Simulation summary

Within GGA-PBEsol, a substitutional Bi impurity at the Sn site in cubic SnP (site fraction 1/16) is found to have an electronic density of states near the Fermi level (within about 0.4 eV) of 0.328 states/eV per atom.
The (010) facet of gallium aluminum arsenide Ga₂AlAs₃ (Imm2) (slab thickness = 6.1 Å) was studied in HSE06@PBE, where its theoretical bandgap energy equals 0.98 eV.
Within GGA-PBEsol, a (110)-oriented rock-salt NiO surface (slab thickness = 8.7 Å) (remark: doubtful) is found to have a WF of 4.64 eV. In experiments on NiO (NaCl type, Fm-3m), the work function is 5.55 eV.
the cadmium aluminum chromium sulfide Cd₂Al₃CrS₈ (R3̄m) was studied in r2SCAN+rVV10, where its magnetic moment equals 0.21 Bohr magnetons per atom.
Within revPBE+D3, BiSbSTe₂ (R3m) is found to have a hole effective mass (harmonic mean over directions) of 0.208 m_0.
Within GGA-PBEsol, the indium gallium aluminum phosphide InGaAlP₃ (P3m1) is found to have an a of 3.943 Å and a c-axis length of 19.54 Å.
Within r²SCAN, the (100) surface of NiAl5 (C2/m) (13.3 Å film) is found to have a WF of 4.15 eV.
Within PBE+D3(BJ), a (110)-oriented cubic GaN surface (slab thickness = 11.1 Å) is found to have an electron affinity χ of 4.15 eV. Experimentally, GaN (P63mc) has an electron affinity of 4.1 eV (n-type).
The (112̄0) facet of MoRu intermetallic (P6̄m2) (slab thickness = 6.8 Å) was studied in r2SCAN+SOC, where its WF equals 4.13 eV.
Within LDA (VWN), the hafnium niobium carbide Hf₅Nb₃C₈ (P4/mmm) is found to have an electronic density of states near the Fermi level (within about 0.4 eV) of 0.251 states/eV per atom.
a (010)-oriented aragonite-type SrCO₃ surface (slab thickness = 10.3 Å) was studied in GGA-PBE, where its ⟨dNN⟩ equals 1.536 Å, its distance between the top and bottom atomic planes of the slab equals 9.775 Å and its minimum interatomic distance equals 1.262 Å.
Within HSE06@PBE, the (112̄0) facet of lanthanum silver oxide LaAgO₂ (R3̄m) (slab thickness = 3.8 Å) is found to have an electron affinity χ of 1.71 eV.
Within r²SCAN, the yttrium scandium indium nitride YSc₂InN₄ (R3̄m) (remark: doubtful: it includes the strain energy of another functional's geometry) is found to have a heat of formation of -1.55 eV/atom.
Within HSE, the (0001) facet of MoSn₂ intermetallic (P6₂22) (slab thickness = 12.3 Å) is found to have a theoretical bandgap energy of 0.00 eV.
a (112̄0)-oriented ordered CdSe₀.₅Te₀.₅ surface (P3m1) (slab thickness = 9.1 Å) was studied in MS2, where its electron affinity χ equals 4.02 eV.
Within MACE-MPA-0 (machine-learned potential), MgZnSiS₄ (Imma) is found to have an arithmetic mean of the Voigt and Reuss shear moduli of 27.36 GPa, an E_VRH of 73.48 GPa, a highest phonon frequency at q = 0 for the cell used in the calculation of 400.1 cm-1, a Hill-averaged Poisson ratio of 0.343, a polycrystalline longitudinal sound velocity of 6.101 km/s and a S-wave velocity of the polycrystalline material of 2.984 km/s.
Within GGA-PBE, a (001)-oriented MnP-type VAs surface (Pnma) (slab thickness = 12.5 Å) is found to have a WF of 4.65 eV.
RuIr intermetallic (P4/mmm) was studied in GGA-PBE, where its mean atomic volume equals 14.1 Å^3/atom.
A two-dimensional structure of ordered Sc₂Se₀.₅S₂.₅ was studied in HSEsol, where its theoretical bandgap energy equals 2.08 eV.
A neutral Ti-on-Sr antisite in cubic SrTiO3 (Pm-3m) (35-atom cell, from the pure elements) was studied in SevenNet-0 (machine-learned potential) (remark: doubtful: the cell's symmetry or starting geometry may have kept it from a lower structure), where its E_form equals 4.52 eV.
Within r²SCAN, AgBS2 (I-42d) (remark: doubtful: it includes the strain energy of another functional's geometry) is found to have a heat of formation of -0.34 eV/atom.
ordered InSe₀.₅S₀.₅ (P3m1) was studied in PET-OMAD-S+D3(BJ) (machine-learned potential), where its mean atomic volume equals 25.9 Å^3/atom.
ordered Ge₄.₅Si₁₂.₅P (Cm) (middle impurity pair) was studied in GGA-PBEsol (remark: doubtful), where its E_int of the pair (< 0 for attraction) equals -0.076 eV.
Within LDA, a neutral Ca-on-Zn antisite defect in CaHfIrZn intermetallic (F4̄3m) (vs. pure elements, 32 atoms/cell) (remark: doubtful: it includes the strain energy of another functional's geometry) is found to have an E_form of 1.43 eV.